vacuum-separated Hf0.5Zr0.5O2 (-111) slab containing 6 cation layers and constructed from the monoclinic structure (space group P21/c), Hf/Zr alternate-plane ordering, clean, 2 Dy-for-Hf substitution and 1 V_O per 44 Å² surface unit cell, dopants in the subsurface cation plane (second from the surface) / r2SCAN on r2SCAN+rVV10 geometries (remark: the same calculation in r2SCAN+rVV10 missed its lab check; includes a move of the O vacancy to the surface) / E_seg of Dy from mid-film, negative = favorable: -0.472 eV per Dy
free-standing HfO2 slab (parent phase: polar orthorhombic Pca21, orientation: (100), cation layers: 6), Dy-doped in the outermost cation plane, 2 Hf replaced and 1 O removed per 1×2 cell of 51 Å², no adsorbates, polar axis c / one-shot HSE06 on r2SCAN+rVV10 orbitals and geometries (remark: the same calculation in r2SCAN+rVV10 missed its lab check; the doped film is only metastable; the doped film is only metastable with the dopants in the middle; includes a rearrangement of a face with the dopants in the middle) / E_seg of Dy from mid-film, negative = favorable: -0.528 eV per Dy